Computed values

Crystal & Symmetry & System & Method & Remark & Result \\
\hline
orthorhombic Sr$_2$Pd$_4$InAs$_3$ & C222 & - & LDA & - & density of states N(E) averaged over approximately E$_F$ ± 0.4 eV 0.534 states/eV per atom \\
L12 Au$_3$Cu & - & chromium-for-gold substitution, Cr doping level: 16.7% & LDA & - & density of states N(E) averaged over approximately E$_F$ ± 0.4 eV 0.373 states/eV per atom; spin polarization near the Fermi level 7.12 %; M$_{tot}$ per cell 4.296 Bohr magnetons; largest single-site spin moment (m$_{max}$) 3.311 Bohr magnetons \\
tetragonal Y$_5$Al$_3$C$_4$ & P4/mbm & - & HSE06 & - & density of states N(E) averaged over approximately E$_F$ ± 0.4 eV 0.226 states/eV per atom \\
tetragonal V$_3$RhAu & I4mm & - & PBEsol & - & density of states N(E) averaged over approximately E$_F$ ± 0.4 eV 0.902 states/eV per atom \\
B2 NiAl & Pm-3m & Nb substituting for Ni, 1 in 16 & optB88-vdW & - & density of states N(E) averaged over approximately E$_F$ ± 0.4 eV 0.501 states/eV per atom \\
monoclinic Mo$_2$P$_3$As & Cm & - & HISS & - & density of states N(E) averaged over approximately E$_F$ ± 0.4 eV 0.119 states/eV per atom \\
Hf2Ir2CoNiAl2 & P-4m2 & - & optB88-vdW & - & density of states N(E) averaged over approximately E$_F$ ± 0.4 eV 0.525 states/eV per atom; spin polarization near the Fermi level 9.44 %; largest single-site spin moment (m$_{max}$) 1.006 Bohr magnetons \\
Co3Ni8 & C2/m & Zn substituting for Co (next to 4 Co and 8 Ni), 11.1% Zn & r2SCAN & - & density of states N(E) averaged over approximately E$_F$ ± 0.4 eV 0.973 states/eV per atom; spin polarization near the Fermi level -71.32 %; M$_{tot}$ per cell 31.7 Bohr magnetons; largest single-site spin moment (m$_{max}$) 1.988 Bohr magnetons \\
monoclinic MoRuRhCo & Pm & neutral ruthenium-site vacancy (next to 2 Co, 4 Mo, 4 Rh and 2 Ru), 32 atoms per supercell & HSE06 & - & density of states N(E) averaged over approximately E$_F$ ± 0.4 eV 0.525 states/eV per atom \\
tetragonal Ag$_{15}$In$_4$Bi & P4/mmm & neutral silver-site vacancy (site 3 of 6), 40 atoms per supercell & r2SCAN & - & density of states N(E) averaged over approximately E$_F$ ± 0.4 eV 0.306 states/eV per atom \\
LaCoAl6 & P4/mmm & - & HSE06 & - & density of states N(E) averaged over approximately E$_F$ ± 0.4 eV 0.284 states/eV per atom \\
trigonal NbB$_2$ & P-3m1 & oxygen-for-boron substitution, site fraction 1/36 & HSE06 & - & density of states N(E) averaged over approximately E$_F$ ± 0.4 eV 0.274 states/eV per atom \\
A15 Cr$_3$Ge & - & gallium-for-germanium substitution, Ga doping level: 25% & LDA & - & density of states N(E) averaged over approximately E$_F$ ± 0.4 eV 0.715 states/eV per atom \\
diamond-cubic Ge & Fd-3m & substitutional zinc dopant, site fraction 1/54 & vdW-DF-cx & - & density of states N(E) averaged over approximately E$_F$ ± 0.4 eV 0.107 states/eV per atom \\
tetragonal TaPt & P4/nmm & neutral platinum-on-tantalum antisite defect, 32 atoms per supercell & r²SCAN+SOC & - & density of states N(E) averaged over approximately E$_F$ ± 0.4 eV 0.559 states/eV per atom \\
tetragonal Sc$_4$CNO$_2$ & I4/mmm & neutral oxygen-site vacancy, 40 atoms per supercell & r2SCAN & - & density of states N(E) averaged over approximately E$_F$ ± 0.4 eV 0.209 states/eV per atom \\
damiaoite (PtIn$_2$) & - & tin-for-platinum substitution, Sn doping level: 12.5% & PBEsol & - & density of states N(E) averaged over approximately E$_F$ ± 0.4 eV 0.371 states/eV per atom \\
orthorhombic Y$_5$Ru$_2$Ga & Fmmm & cadmium-for-gallium substitution, site fraction 1/4 & GAM & - & density of states N(E) averaged over approximately E$_F$ ± 0.4 eV 0.843 states/eV per atom \\
monoclinic La$_2$SiGe & P2$_1$/m & - & PBEsol & - & density of states N(E) averaged over approximately E$_F$ ± 0.4 eV 0.809 states/eV per atom; energy of mixing ΔE$_{mix}$ (reference states: LaGe and LaSi, both in space group Cmcm) 7.796 meV per atom \\
orthorhombic In$_3$GaN$_2$As$_2$ & Amm2 & neutral arsenic-site vacancy, 32 atoms per supercell & PBEsol & - & density of states N(E) averaged over approximately E$_F$ ± 0.4 eV 0.164 states/eV per atom \\
VCo3 & Pm-3m & W substituting for V, 1 in 8 & r²SCAN+SOC & - & density of states N(E) averaged over approximately E$_F$ ± 0.4 eV 0.786 states/eV per atom \\
LaIr2GeSi & I4mm & neutral Ir-on-Si antisite, 25-atom cell & HLE17 & - & density of states N(E) averaged over approximately E$_F$ ± 0.4 eV 0.644 states/eV per atom \\
orthorhombic LaIrAl & Pnma & - & optB88-vdW & - & density of states N(E) averaged over approximately E$_F$ ± 0.4 eV 0.598 states/eV per atom \\
hexagonal Zr$_5$Sn$_3$S & P6$_3$/mcm & neutral sulfur-site vacancy, 36 atoms per supercell & r²SCAN+D3(BJ) & doubtful: the average over energy may be far from the value at the Fermi level itself, and can even change the other way & density of states N(E) averaged over approximately E$_F$ ± 0.4 eV 0.487 states/eV per atom \\